Simulation summary

The etch step (*C)2(*CH)CH + HF(g) + HF(g) → (*C)2(*CH)CF + HF(g) + H2(g) (HF replacing H, with a second HF as the proton's relay) on dimer-reconstructed diamond(100)-(2×1) capped with one H per dimer atom (1.01 nm² cell) was studied in r²SCAN+rVV10, where its new C-F bond length in the product equals 1.40 Å.